Simulation summary

- In3 S1 Se2 (P3m1, trigonal): r2SCAN+D3(BJ) effective mass of electrons 0.14 mₑ
- Se2 Si1 (P-3m1, trigonal), biaxial ε∥ = +1.5%, (0001) plane: rVV10 (remark: doubtful: the gap is so narrow that the bands may be inverted) effective mass of electrons 0.29 mₑ